DFT results

Q: What does DFT (PBEsol) give for Ru$_2$CuAl in P4/mmm (remark: without LO-TO splitting)?
A: The top optical phonon is 353 cm⁻¹.

Q: What does rVV10 give for C4H12F4O2Se2Sn2 in P-1 (remark: without LO-TO splitting)?
A: The top optical phonon is 3081 cm⁻¹.

Task: estimate the DFT (PBEsol) result for Cd$_2$Be$_3$Te$_5$ in I$\bar{4}$m2.
Answer: calculated band gap 1.7 eV

Task: estimate the BLYP result for In3Ga3N2As4 in P3m1.
Answer: volume 24 Å³ per atom

Q: What does HSE06 hybrid DFT give for Mg$_2$ZrCrN$_4$ in P2/m?
A: The net moment is 0.2 μB per atom.

Q: What does r2SCAN+D3(BJ) give for 1T''-VTe2 in C2/m (+1% biaxial strain in the (010) plane)?
A: The density of states within about 0.2 eV of the Fermi level is 0.530 states/eV per atom, the energy relative to the unstrained cell is 1.255 meV/atom and the mean in-plane stress, positive in tension is 0.832 GPa.

Q: What does TASK give for Ni2AgCuAl6 in P3m1 (+4.5% shear strain between [0001] and [11-20])?
A: The density of states within about 0.2 eV of the Fermi level is 0.172 states/eV per atom.

Q: What does DFT (PBEsol) give for Mn3NbZn8 in P3m1 (on the lattice of Ti3NbZn8)?
A: The calculated band gap is 0.0 eV.

Task: estimate the rVV10 result for C$_{10}$H$_{24}$P$_2$O$_4$ in C2/m.
Answer: volume 9 Å³ per atom

Task: estimate the r2SCAN meta-GGA result for Na2CaHfTe4 in P2/m.
Answer: calculated band gap 0.6 eV

Q: What does rSCAN give for Mg2YSbO6 in R3 (on the lattice of Mg2YBiO6) (remark: doubtful)?
A: The hole mass (harmonic mean over directions) is 3.590 m_e.

Q: What does DFT-LDA give for In$_3$AsS$_3$ in Cm (-2.25% equibiaxial strain in (010), other strain components zero)?
A: The calculated band gap is 0.2 eV.

Task: estimate the HSE06+D3 result for CSe in Pnma (under 0.5 GPa pressure).
Answer: calculated band gap 3.9 eV

Task: estimate the TASK result for NaLi$_2$YP$_2$ in P$\bar{3}$m1.
Answer: calculated smallest direct gap 2.302 eV

Task: estimate the BEEF-vdW result for TiGeO$_4$ in I$\bar{4}$ ((001) in-plane biaxial strain of +1.5%).
Answer: calculated smallest direct gap 4.493 eV

Task: estimate the r2SCAN-L result for MoGa in I4$_1$/amd.
Answer: volume 15 Å³ per atom